## TiNiO2Br2 (Pmm2)
rev-vdW-DF2 results
magnetic moment: 0.3 μB per atom

## TiTaO4(0 1 0) surface (Cmmm), d_slab = 10.2 Å
DFT-LDA results
work function: 4.6 eV